{"formula": "diamond cubic elemental silicon", "sg": "Fd-3m", "case": "V(Si)–Sn(Si) pair, net spin 1 μB at charge +1 and 2 μB at charge 0", "xc": "HSE06 hybrid DFT", "remark": "it has rearranged away from the named sites; the spin is unsure; such values missed their lab check", "relaxation energy (charge +1, from the geometry of charge 0) [eV]": 0.03, "Huang Rhys factor (charge +1, from the geometry of charge 0)": 1.3, "effective phonon energy (charge +1, along the +1/0 configuration coordinate) [meV]": 24, "relaxation energy (charge 0, from the geometry of charge +1) [eV]": 0.04, "Huang Rhys factor (charge 0, from the geometry of charge +1)": 1.4, "effective phonon energy (charge 0, along the +1/0 configuration coordinate) [meV]": 26}
{"formula": "bixbyite In2O3", "sg": "Ia-3", "case": "Mg on In's site, charge 0, spin 1/2, on the In site with 6 O at a mean 2.19 Å, about C2 symmetry, nucleus: In with 6 O at 2.17 to 2.23 Å, 2.23 Å from the atom with the most spin, mean of 2 alike", "xc": "HSE06 hybrid DFT", "remark": "a lower, rearranged state exists; the isotropic part lacks core polarization", "principal ¹¹⁵In hyperfine value (smallest in size) [MHz]": -60.4, "principal ¹¹⁵In hyperfine value (middle in size) [MHz]": -60.9, "principal ¹¹⁵In hyperfine value (largest in size) [MHz]": -65.3}
{"formula": "gas-phase reaction CH3CH2CCH → CH3CHCCH + H", "xc": "rev-vdW-DF2//PBE0-D3(BJ)", "remark": "not checked against measurements", "reaction enthalpy at 298 K [kJ/mol]": 352.0}
{"formula": "doubly H-occupied O vacancy in amorphous Ga2O3", "case": "mean over sites, Fermi level at the conduction band minimum, against ½O2 and ½H2", "xc": "DD-PBE0", "remark": "a learned potential made the glass; not checked against measurements", "formation energy (charge +2) [eV]": 6.02, "formation energy (charge 0) [eV]": 4.51}
{"formula": "hcp titanium", "case": "interstitial B diffusion, path: the lowest for long-range travel within one plane", "xc": "r2SCAN meta-GGA", "remark": "the same calculation in PBEsol missed its lab check", "migration volume (positive if pressure raises the barrier) [Å³]": -2.2, "slope of the migration barrier with tensile biaxial strain in the (001) plane [meV/%]": -8, "slope of the migration barrier with tensile strain under uniaxial stress along [100] (minimum over orientations) [meV/%]": -56, "slope of the migration barrier with tensile strain under uniaxial stress along [100] (maximum over orientations) [meV/%]": 24}
{"formula": "hydroxylated m-HfO2(-111), OH_t = 2.3 nm⁻² and OH_br = 2.3 nm⁻² (t = terminal, br = bridging)", "case": "reaction O-Hf(C5H5)(NMe2)2* + H2O → O-Hf(C5H5)(NMe2)(OH)* + HNMe2 (co-reactant's ligand exchange; following O-H* + HfCp(NMe2)3 → O-Hf(C5H5)(NMe2)2* + HNMe2; the grafted Hf is bonded to two O of the surface), 1.31 nm² cell", "xc": "transition-state theory on r2SCAN+rVV10", "remark": "this method missed its lab check on barriers; a higher saddle may lie on the way; the barrier may be largely the molecule's release from another site", "log10 of the rate of crossing the barrier in s⁻¹ (from the gas at 1 Torr, per free site, 300 °C)": -5.1, "log10 of the rate of crossing the barrier in s⁻¹ (from the gas at 1 Torr, per free site, 400 °C)": -4.1, "log10 of the rate constant of crossing the barrier in s⁻¹ (from the adsorbed state, 100 °C)": -14.5, "log10 of the rate constant of crossing the barrier in s⁻¹ (from the adsorbed state, 200 °C)": -8.8, "log10 of the rate constant of crossing the barrier in s⁻¹ (from the adsorbed state, 300 °C)": -5.1, "log10 of the rate constant of crossing the barrier in s⁻¹ (from the adsorbed state, 400 °C)": -2.4}
{"formula": "transition state 2 for aqueous-phase rupture of the Si–O bond by HF plus H3O⁺ in a Si(OSiH3)3-OH cluster representing SiO2", "case": "3 further explicit waters, etchant at 1 mol/L, its parts already together, associative path; at this point: H transfer", "xc": "ωB97M-V/SMD//B3LYP-D4", "Si-O Wiberg bond order (bond to the leaving group)": 0.56, "intrinsic atomic orbital charge on the central Si [e]": 1.92, "intrinsic atomic orbital charge on the leaving O [e]": -0.73}
{"formula": "Mo2N", "sg": "I41/amd", "case": "Si migration by the vacancy mechanism, on Mo's site, paired with a vacancy of Mo", "xc": "r2SCAN meta-GGA", "remark": "this method missed its lab check; the host's order may not be its lowest; the perfect host can distort, which makes this less sure; may not be converged with the cell's size", "activation energy of diffusion at a fixed vacancy concentration [eV]": 2.23}